Computed values

tetragonal LuCoGa5 in P4/mmm was studied in PBEsol, where its phonon-limited resistivity at 300 K along the best direction equals 10.72 μΩ cm, its ratio of the highest to the lowest resistivity by direction equals 1.90, its phonon-limited resistivity at 77 K by Ziman's formula equals 2.08 μΩ cm, its rise of the phonon-limited resistivity with temperature at 300 K equals 0.36 % per K, its Drude lifetime of the electrons at 300 K equals 16.0 fs and its plasma energy in PBEsol equals 4.90 eV.

Within PBEsol, hexagonal Ta3GaB4 in P-6m2 is found to have a phonon-limited resistivity at 300 K along the best direction of 8.46 μΩ cm, a ratio of the highest to the lowest resistivity by direction of 3.56, a phonon-limited resistivity at 77 K by Ziman's formula of 1.37 μΩ cm, a rise of the phonon-limited resistivity with temperature at 300 K of 0.43 % per K, a Drude lifetime of the electrons at 300 K of 12.6 fs and a plasma energy in PBEsol of 5.92 eV.

Within PBEsol, cubic Hf2TcIr in Fm-3m is found to have a phonon-limited resistivity at 300 K along the best direction of 6.83 μΩ cm, a ratio of the highest to the lowest resistivity by direction of 1.00, a phonon-limited resistivity at 77 K by Ziman's formula of 0.95 μΩ cm, a rise of the phonon-limited resistivity with temperature at 300 K of 0.367 % per K, a Drude lifetime of the electrons at 300 K of 49.7 fs and a plasma energy in PBEsol of 3.79 eV.

Within PBEsol, Sr3Ga2Si2 in Immm is found to have a phonon-limited resistivity at 300 K along the best direction of 27.21 μΩ cm, a ratio of the highest to the lowest resistivity by direction of 9.13, a phonon-limited resistivity at 77 K by Ziman's formula of 8.86 μΩ cm, a rise of the phonon-limited resistivity with temperature at 300 K of 0.358 % per K, a Drude lifetime of the electrons at 300 K of 14.7 fs and a plasma energy in PBEsol of 2.56 eV.

tetragonal RuGaAl in P4/mmm was studied in PBEsol, where its phonon-limited resistivity at 300 K along the best direction equals 33.75 μΩ cm, its ratio of the highest to the lowest resistivity by direction equals 1.85, its phonon-limited resistivity at 77 K by Ziman's formula equals 5.81 μΩ cm, its rise of the phonon-limited resistivity with temperature at 300 K equals 0.38 % per K, its Drude lifetime of the electrons at 300 K equals 27.3 fs and its plasma energy in PBEsol equals 1.92 eV.

cubic PdCdBi in F-43m was studied in PBEsol, where its phonon-limited resistivity at 300 K along the best direction equals 10.84 μΩ cm, its ratio of the highest to the lowest resistivity by direction equals 1.00 and its resistivity at 300 K of a square wire 8 nm wide equals 23.6 μΩ cm.

LiPdH in P4/mmm was studied in PBEsol, where its phonon-limited resistivity at 300 K along the best direction equals 2.62 μΩ cm, its ratio of the highest to the lowest resistivity by direction equals 1.85, its phonon-limited resistivity at 77 K by Ziman's formula equals 0.36 μΩ cm, its rise of the phonon-limited resistivity with temperature at 300 K equals 0.53 % per K, its Drude lifetime of the electrons at 300 K equals 27.7 fs and its plasma energy in PBEsol equals 6.84 eV.

Heusler Rh2MnGe was studied in PBEsol, where its phonon-limited resistivity at 300 K along the best direction equals 23.58 μΩ cm, its mean spin polarisation of a current that phonons alone scatter equals 47 %, its size of the mean spin polarisation of a current that phonons alone scatter equals 47 % and its largest spin polarisation along any direction of a current that phonons alone scatter equals 47 %.

Within r2SCAN, tetragonal RbCu4S3 in P4/mmm is found to have a phonon-limited resistivity at 300 K along the best direction of 61.24 μΩ cm.

Within PBEsol, orthorhombic Y2AlSi2 in Immm is found to have a phonon-limited resistivity at 300 K along the best direction of 16.64 μΩ cm, a ratio of the highest to the lowest resistivity by direction of 2.48 and a resistivity at 300 K of a square wire 8 nm wide of 26.6 μΩ cm.

cubic AcPd3 in Pm-3m was studied in PBEsol, where its phonon-limited resistivity at 300 K along the best direction equals 6.60 μΩ cm, its ratio of the highest to the lowest resistivity by direction equals 1.00, its phonon-limited resistivity at 77 K by Ziman's formula equals 1.34 μΩ cm, its rise of the phonon-limited resistivity with temperature at 300 K equals 0.345 % per K, its Drude lifetime of the electrons at 300 K equals 33.3 fs and its plasma energy in PBEsol equals 4.72 eV.

Within PBEsol, orthorhombic Ca2MgPd2 in Immm is found to have a phonon-limited resistivity at 300 K along the best direction of 5.79 μΩ cm, a ratio of the highest to the lowest resistivity by direction of 1.45, a phonon-limited resistivity at 77 K by Ziman's formula of 1.19 μΩ cm, a rise of the phonon-limited resistivity with temperature at 300 K of 0.36 % per K, a Drude lifetime of the electrons at 300 K of 28.8 fs and a plasma energy in PBEsol of 4.99 eV.

tetragonal ThCu2Si2 in I4/mmm was studied in r2SCAN, where its phonon-limited resistivity at 300 K along the best direction equals 22.17 μΩ cm, its ratio of the highest to the lowest resistivity by direction equals 1.47, its phonon-limited resistivity at 77 K by Ziman's formula in r2SCAN equals 4.05 μΩ cm, its rise of the phonon-limited resistivity with temperature at 300 K in r2SCAN equals 0.37 % per K, its Drude lifetime of the electrons at 300 K in r2SCAN equals 14.4 fs and its plasma energy in r2SCAN equals 3.70 eV.

Within r2SCAN, Y2NiSb4 in P-4m2 is found to have a phonon-limited resistivity at 300 K along the best direction of 21.01 μΩ cm.

trigonal KPtC6Sb2 in P3m1 was studied in PBEsol, where its phonon-limited resistivity at 300 K along the best direction equals 16.37 μΩ cm, its ratio of the highest to the lowest resistivity by direction equals 91.76, its phonon-limited resistivity at 77 K by Ziman's formula equals 4.89 μΩ cm, its rise of the phonon-limited resistivity with temperature at 300 K equals 0.369 % per K, its Drude lifetime of the electrons at 300 K equals 22.9 fs and its plasma energy in PBEsol equals 2.96 eV.

hexagonal La2Ni2AsP in P-6m2 was studied in PBEsol, where its phonon-limited resistivity at 300 K along the best direction equals 27.59 μΩ cm, its ratio of the highest to the lowest resistivity by direction equals 3.97 and its resistivity at 300 K of a square wire 8 nm wide equals 46.9 μΩ cm.

tetragonal Pd2BeZn in P4/mmm was studied in PBEsol, where its phonon-limited resistivity at 300 K along the best direction equals 3.69 μΩ cm, its ratio of the highest to the lowest resistivity by direction equals 1.55, its phonon-limited resistivity at 77 K by Ziman's formula equals 0.75 μΩ cm, its rise of the phonon-limited resistivity with temperature at 300 K equals 0.38 % per K, its Drude lifetime of the electrons at 300 K equals 19.0 fs and its plasma energy in PBEsol equals 7.30 eV.

Zr2SbP in P63/mmc was studied in PBEsol, where its phonon-limited resistivity at 300 K along the best direction equals 26.43 μΩ cm, its ratio of the highest to the lowest resistivity by direction equals 1.00, its phonon-limited resistivity at 77 K by Ziman's formula equals 3.37 μΩ cm, its rise of the phonon-limited resistivity with temperature at 300 K equals 0.38 % per K, its Drude lifetime of the electrons at 300 K equals 30.4 fs and its plasma energy in PBEsol equals 2.47 eV.

Within r2SCAN, FeB-type TiSi in Pnma is found to have a phonon-limited resistivity at 300 K along the best direction of 20.27 μΩ cm.

Within PBEsol, tetragonal Zr2N in I4_1/amd is found to have a phonon-limited resistivity at 300 K along the best direction of 34.83 μΩ cm, a ratio of the highest to the lowest resistivity by direction of 1.03, a phonon-limited resistivity at 77 K by Ziman's formula of 4.46 μΩ cm, a rise of the phonon-limited resistivity with temperature at 300 K of 0.40 % per K, a Drude lifetime of the electrons at 300 K of 13.4 fs and a plasma energy in PBEsol of 3.21 eV.

tetragonal ZrTl in P4/mmm was studied in PBEsol, where its phonon-limited resistivity at 300 K along the best direction equals 11.63 μΩ cm, its ratio of the highest to the lowest resistivity by direction equals 2.61, its phonon-limited resistivity at 77 K by Ziman's formula equals 2.64 μΩ cm, its rise of the phonon-limited resistivity with temperature at 300 K equals 0.352 % per K, its Drude lifetime of the electrons at 300 K equals 11.6 fs and its plasma energy in PBEsol equals 5.37 eV.

Within PBEsol, Au5Cd in P-62m is found to have a phonon-limited resistivity at 300 K along the best direction of 4.02 μΩ cm, a ratio of the highest to the lowest resistivity by direction of 1.19, a phonon-limited resistivity at 77 K by Ziman's formula of 0.99 μΩ cm, a rise of the phonon-limited resistivity with temperature at 300 K of 0.34 % per K, a Drude lifetime of the electrons at 300 K of 16.6 fs and a plasma energy in PBEsol of 8.08 eV.

tetragonal LiPtAuIn4 in P4/mmm was studied in PBEsol, where its phonon-limited resistivity at 300 K along the best direction equals 9.02 μΩ cm, its ratio of the highest to the lowest resistivity by direction equals 1.10, its phonon-limited resistivity at 77 K by Ziman's formula equals 1.93 μΩ cm, its rise of the phonon-limited resistivity with temperature at 300 K equals 0.35 % per K, its Drude lifetime of the electrons at 300 K equals 11.4 fs and its plasma energy in PBEsol equals 6.79 eV.

Within PBEsol, trigonal KSr2Cu in P-3m1 is found to have a phonon-limited resistivity at 300 K along the best direction of 12.29 μΩ cm, a ratio of the highest to the lowest resistivity by direction of 1.40, a phonon-limited resistivity at 77 K by Ziman's formula of 3.22 μΩ cm, a rise of the phonon-limited resistivity with temperature at 300 K of 0.34 % per K, a Drude lifetime of the electrons at 300 K of 34.0 fs and a plasma energy in PBEsol of 3.08 eV.